DFT results

Compound	Space group	System	Theory	Remark	Result
TaNbCo$_{8}$Al$_{2}$	P3m1	-	r²SCAN	-	density of states within about 0.4 eV of the Fermi energy 0.969 states/eV per atom; spin polarization P close to the Fermi level -36.78 %; maximum local spin moment 1.833 μB
Y2RuAgC	P4/mmm	La substituting for Y, 1 in 12	GGA-PBEsol	-	density of states within about 0.4 eV of the Fermi energy 0.461 states/eV per atom
NbMo$_{4}$SSe$_{9}$	Cm	-	HSE12s	-	density of states within about 0.4 eV of the Fermi energy 0.285 states/eV per atom
Sr$_{2}$Pd$_{3}$P$_{3}$	Immm	-	HSE	-	density of states within about 0.4 eV of the Fermi energy 0.230 states/eV per atom
Ti6W3Co2Ni	Cmmm	-	LDA	-	density of states within about 0.4 eV of the Fermi energy 0.917 states/eV per atom
TaFePd$_{14}$	P4/mmm	-	r²SCAN	-	density of states within about 0.4 eV of the Fermi energy 0.886 states/eV per atom; spin polarization P close to the Fermi level -14.67 %; maximum local spin moment 3.604 μB
D019 MoCo$_{3}$	P6$_{3}$/mmc	-	TM	-	density of states within about 0.4 eV of the Fermi energy 0.821 states/eV per atom; spin polarization P close to the Fermi level 2.48 %; maximum local spin moment 0.426 μB
Ag3Cu3Al	R3m	-	HSE	-	density of states within about 0.4 eV of the Fermi energy 0.229 states/eV per atom
Mg$_{4}$Rh$_{2}$AuCu	R$\bar{3}$m	-	HSE12s	-	density of states within about 0.4 eV of the Fermi energy 0.318 states/eV per atom
Ti$_{2}$Ir$_{9}$Ni	P4/mmm	neutral V$_{Ir}$ center (site 3 of 4), periodic cell with 48 atoms	r²SCAN	-	density of states within about 0.4 eV of the Fermi energy 0.921 states/eV per atom
NbPtSi	Pnma	Ta substituting for Nb, 1 in 8	GGA-PBEsol	-	density of states within about 0.4 eV of the Fermi energy 0.569 states/eV per atom
MgInAl	I4mm	neutral Al vacancy, 27-atom cell	N12-SX	-	density of states within about 0.4 eV of the Fermi energy 0.339 states/eV per atom
RhNiCu6	P4/mmm	-	HSE	-	density of states within about 0.4 eV of the Fermi energy 0.398 states/eV per atom
Mn$_{2}$PtNi$_{5}$	Pbam	-	r²SCAN	-	density of states within about 0.4 eV of the Fermi energy 0.635 states/eV per atom; spin polarization P close to the Fermi level -27.49 %; maximum local spin moment 3.713 μB
Nb$_{4}$MoSi$_{3}$	C2/c	W$_{Mo}$ center, on 1 of 4 sublattice sites	HISS	-	density of states within about 0.4 eV of the Fermi energy 0.436 states/eV per atom
YbNiAl	P31m	-	GGA-PBEsol	doubtful	density of states within about 0.4 eV of the Fermi energy 0.568 states/eV per atom